Simulation summary

Calculations on SnMoS4 (P-6m2) (+1% biaxial strain in the (0001) plane) with GW (G0W0 from PBE) yield a calculated electronic band gap of 0.40 eV.